DFT results

1. Hf₆Nb₆Sn₃Si [R3̄]: r2SCAN ΔH_f -0.3 eV atom⁻¹
2. Ca₂ScAg₃ [P4/mmm]: PBEsol N(E) within ~0.4 eV of E_F 0.729 states/eV per atom
3. HfTa2TiSe8 [Cm], sheet, 2 layers: HSE06+D3(BJ) electron work function 5.1 eV
4. Ta₂Nb₇ [C2/m]: PET-OMAD-S (machine-learned potential) Hill shear modulus 21.90 GPa, Young's modulus E in the Hill approximation 62.71 GPa, VRH Poisson's ratio 0.432, longitudinal sound velocity v_l (polycrystalline) 4.144 km/s, transverse sound velocity v_t of the polycrystalline aggregate 1.436 km/s, θ_D from the mean sound velocity 186.9 K
5. Y₂CuGa [P4/mmm], (110) surface plane, d_slab = 12.1 Å: r2SCAN calculated band-gap energy 0.0 eV
6. LaYO3 [P-6m2], Sr substituting for La, 1 in 6: r2SCAN lattice parameter a 6.168 Å, cell parameter along the c axis 3.151 Å, average bond length at the dopant site (6 nearest neighbors) 2.498 Å, relative change in volume per atom 0.394 %
7. Ti₈N₃O₂ [C2/m], (110) surface plane, d_slab = 10.1 Å: r2SCAN N(E) within ~0.2 eV of E_F 0.684 states/eV per atom
8. Fe₂AlSi [P4/mmm], (110) surface plane, d_slab = 3.9 Å: r2SCAN total magnetic moment per atom 1.2 μB/atom
9. Pt₈Ag [P3̄1m]: EAM (force field) incompressibility 273 GPa
10. D022 Pd₃In, yttrium incorporated on the indium sublattice, Y doping level: 20%: HSE06 N(E) within ~0.4 eV of E_F 0.266 states/eV per atom
11. FePt₂Ni₈, (100)-oriented film, film thickness ~12 Å, plane indexed on the ordered lattice, Pd replacing the outermost Pt atoms: AM05 electron work function 4.3 eV
12. HfPo [P6₃/mmc], (101̄0) surface plane, d_slab = 9.6 Å: r2SCAN+SOC N(E) within ~0.2 eV of E_F 0.725 states/eV per atom